First-principles data

We ran r2SCAN on the (100) Ca2Pd6Sb surface (C2/m) (14.2 Å film) and found that its work function Φ is 3.86 eV.

When the (10-10) surface of Sc6WSb2 (P-62m) (13.1 Å film) is calculated with r2SCAN, the work function Φ is 3.08 eV.

We ran LDA on the (100) AgCuHgSiS4 surface (I-4) (11.0 Å film) and found that its work function Φ is 5.70 eV.

We ran HSE06 on the (110) Pt5Pd surface (P4/mmm) (7.8 Å film) and found that its work function Φ is 5.54 eV.

We ran vdW-DF3-opt2 on the (110) surface of IrGaGe2 (Cmcm) (3.6 Å film) and found that its work function Φ is 4.59 eV.

When the (010) ordered W0.5Mo0.5 surface (Cmme) (4.5 Å film) is calculated with optB88-vdW, the work function Φ is 4.36 eV.

When the (11-20) IrCo4Ni3 surface (P3m1) (6.3 Å film) is calculated with BLYP, the work function Φ is 3.95 eV.

When the (100) Y3PSb2 surface (I4/mmm) (6.3 Å film) is calculated with r2SCAN+rVV10+SOC, the work function Φ is 3.92 eV.